| Crystal | System | Functional | Remark | Tilt of the tails from the surface normal [degrees] |
|---|---|---|---|---|
| bare θ-TaN(0001), ending in Ta | ordered monolayer of the phosphonic acid C8H19O3P (R-PO(OH)2 → RPO3H* + ½ H2, R = octyl), 3.36 molecules per nm², 1 per cell | rev-vdW-DF2 | this kind of calculation missed its lab check; such tilts were far too large; a packing that reacted further is lower, so the layer may not last | 54 |
| pristine (0001) facet of Re | ordered monolayer of the phosphonic acid C4H11O3P (R-PO(OH)2 → RPO3H* + ½ H2, R = butyl), packing density 5.08 molecules/nm², 1 per supercell | rev-vdW-DF2 | this kind of calculation missed its lab check; such tilts were far too large | 38 |
| H-capped diamond(111), each top C atom bonded to exactly one H | ordered monolayer of the alkyne C6H10 (C-H* + R-C≡CH → C-CH=CHR*, R = butyl), packing density 4.56 molecules/nm², 1 per supercell | rev-vdW-DF2 | this kind of calculation missed its lab check; such tilts were far too large | 40 |
| bare tetragonal SrTiO3(001), TiO2-ended | ordered monolayer of the phosphonic acid C6H7O3P (R-PO(OH)2 → RPO3H* + H*, R = phenyl, H* on a surface anion), 3.3 molecules per nm², 1 per cell | rev-vdW-DF2 | this kind of calculation missed its lab check; such tilts were far too large | 26 |
| pristine (111) facet of Ni | ordered monolayer of the alkyne C12H5F17 (R-C≡CH → RCC* + ½ H2, R = 1H,1H,2H,2H-perfluorodecyl), packing density 3.21 molecules/nm², 1 per supercell | rev-vdW-DF2 | this kind of calculation missed its lab check; such tilts were far too large | 44 |